the reaction CH2OH* → CH2* + OH* on Al/Cu-terminated η2-CuAl(001) (axes b < c < a) by r2SCAN+rVV10//rev-vdW-DF2 (remark: not checked against measurements) -> ΔE_rxn (species adsorbed separately) -0.97 eV
the reaction Ti(CH2)(CH3)* → Ti(CH3)* + CH2* on Si/Ti-terminated C54-TiSi2(131) (axes a < b < c) by r2SCAN+rVV10//rev-vdW-DF2 (remark: this method puts whole depositions too far uphill) -> ΔE_rxn (species adsorbed separately) 0.30 eV